baddeleyite-type HfO$_{2}$, Lu-on-Hf substitution adjacent to a Lu-on-Hf substitution, total spin moment of 1 μB in the +1 charge state and 0 μB in the 0 charge state
functional: HSE06
remark: such energies were too low in their lab check
E$_{em}$ for electron capture at q = +1 (vertical, if radiative): 3.96 eV